r2SCAN gives Ba3ZrNb2O9 [P-3m1] (remark: may be too low, without LO-TO splitting) a largest phonon frequency in the Brillouin zone of 726 cm-1.

r2SCAN predicts that lithium bismuth palladium oxide (Li₈Bi₂PdO₁₀) [C2/m] has a shortest Li–O distance of 1.98 Å, a shortest Pd–O distance of 2.00 Å and a shortest Bi–O distance of 2.03 Å.